solute Ag at the Σ9 (111)/(-1-15) asymmetric grain boundary ([1-10] tilt axis) in fcc copper, most stable site, one solute atom per 1.00 nm² by r2SCAN => shortest Ag-Cu distance from the solute 2.58 Å, Bader charge of the Ag solute -0.14 e, Voronoi volume of the Ag solute 13.6 Å³